AgCoPdSn (Pm)
functional: DFT (PBEsol)
formation enthalpy: 0.0 eV/atom

CuInSi (I4mm)
functional: rev-vdW-DF2
formation enthalpy: 0.3 eV/atom

ScAlB₄ (Pmmm)
functional: RPBE
remark: doubtful: it includes the strain energy of another functional's geometry
formation enthalpy: -0.5 eV/atom

ordered Ge₀.₁Si₀.₉ (I4̄m2)
functional: LAK
remark: doubtful: it includes the strain energy of another functional's geometry
formation enthalpy: 0.0 eV/atom

ordered Mg₀.₅Hg₀.₅Se₀.₅Te₀.₅ (Pmm2)
functional: PET-OMat-S (machine-learned potential)
formation enthalpy: -0.6 eV/atom

SrMg2SnH8 (P-3m1)
functional: DFT-LDA
formation enthalpy: -0.1 eV/atom

AgSnTeSe (R3m)
functional: DFT (PBE)
formation enthalpy: -0.2 eV/atom

YAl₃In₂N₆ (P3m1)
functional: PET-MAD-S 1.6 (machine-learned potential)
formation enthalpy: -0.9 eV/atom

Ti₃SiO₄ (Imm2)
functional: SevenNet-l3i5 (machine-learned potential)
formation enthalpy: -2.1 eV/atom

K3NaSe2O6 (P-3)
functional: r2SCAN meta-GGA
formation enthalpy: -1.6 eV/atom

CuAu-I-type GaAs₀.₅Sb₀.₅
functional: PET-MAD-S 1.6 (machine-learned potential)
formation enthalpy: -0.3 eV/atom

VPtSi (P6̄2m)
functional: vdW-DF-C09
remark: not the ground state; doubtful: it includes the strain energy of another functional's geometry
formation enthalpy: -0.6 eV/atom